Computed values

4L MoS2 (AbA BaB AbA BaB), site order: bottom to top, uppercase = anion by r2SCAN+rVV10 (remark: not checked against measurements) -> wavefunction weight on layer 1 from the bottom at the conduction band edge E_c 14 %, wavefunction weight on layer 2 from the bottom at the conduction band edge E_c 36 %, wavefunction weight on layer 3 from the bottom at the conduction band edge E_c 36 %, wavefunction weight on layer 4 from the bottom at the conduction band edge E_c 14 %
4-layer stack of BN in Ab Ca Ab Ba stacking, site order: bottom to top, uppercase = anion by rev-vdW-DF2 with spin-orbit coupling (remark: not checked against measurements) -> wavefunction weight on layer 1 from the bottom at the conduction band edge E_c 5 %, wavefunction weight on layer 2 from the bottom at the conduction band edge E_c 20 %, wavefunction weight on layer 3 from the bottom at the conduction band edge E_c 46 %, wavefunction weight on layer 4 from the bottom at the conduction band edge E_c 29 %
a 4-layer stack of H-MoTe2 in AbA CaC AbA BaB stacking, sites lettered from the bottom, anions in capitals by HSE06 on r2SCAN+rVV10 geometries (remark: not checked against measurements) -> wavefunction weight on layer 1 from the bottom at the conduction band edge E_c 12 %, wavefunction weight on layer 2 from the bottom at the conduction band edge E_c 39 %, wavefunction weight on layer 3 from the bottom at the conduction band edge E_c 34 %, wavefunction weight on layer 4 from the bottom at the conduction band edge E_c 15 %
4-layer MoSe2 slab with the stacking sequence AbA CaC BcB CbC, site order: bottom to top, uppercase = anion by HSE06 on r2SCAN+rVV10 geometries (remark: not checked against measurements) -> wavefunction weight on layer 1 from the bottom at the conduction band edge E_c 6 %, wavefunction weight on layer 2 from the bottom at the conduction band edge E_c 24 %, wavefunction weight on layer 3 from the bottom at the conduction band edge E_c 46 %, wavefunction weight on layer 4 from the bottom at the conduction band edge E_c 24 %